Mg4CdZn3O8 [P3m1], neutral Cu interstitial, 48-atom cell by DFT-PBEsol => calculated largest energy gap near the Fermi level 1.087 eV, calculated energy of the lowest unoccupied state relative to the highest occupied state 0.000 eV
Al$_{8}$Mn$_{4}$Ca [Immm], neutral Ca on the Al site (12-fold site), 26 atoms per supercell by DFT (LDA) => density of electronic states g(E) within roughly 0.4 eV on either side of the Fermi level 0.812 states/eV per atom, net spin magnetic moment per cell 0.027 μ_B, maximum site-projected spin moment 0.018 μ_B
Pd4Ge [Cmmm], (100) surface, 8.0 Å film by DFT-r2SCAN => density of electronic states g(E) within roughly 0.2 eV on either side of the Fermi level 0.366 states/eV per atom
WMoSSe3 [P21/m], neutral W vacancy, 24-atom cell, from the pure elements by rVV10 => defect formation energy 4.1 eV
MoW$_{4}$Nb$_{2}$Ta [Pmmm], neutral Mo on the Ta site, 32 atoms per supercell by DFT-r2SCAN => density of electronic states g(E) within roughly 0.4 eV on either side of the Fermi level 0.482 states/eV per atom
Ag2Au2Sn [Cm] by DFT-PBEsol => calculated bandgap energy 0.0 eV
geikielite (TiMgO$_{3}$) [R$\bar{3}$], substitutional Y impurity at the Ti site, 1 out of 8 by r²SCAN+rVV10 (remark: doubtful: it includes the strain energy of another functional's geometry) => ΔE$_{sub}$ 3.0 eV
Zn$_{4}$Au$_{4}$La$_{2}$MgLi [C2/m] by SevenNet-l3i5 (machine-learned potential) => VRH shear modulus G 10.85 GPa, modulus of elasticity (Hill average) 30.74 GPa, max. Γ phonon freq. (computed cell) 258.6 cm⁻¹, energy of mixing ΔE$_{mix}$ (reference states: MgLaAu$_{2}$Zn$_{2}$ and LiLaAu$_{2}$Zn$_{2}$, both in space group P$\bar{3}$m1) 0.961 meV/atom, Voigt-Reuss-Hill Poisson ratio ν$_{VRH}$ 0.417, isotropic aggregate V$_{P}$ 2.894 km/s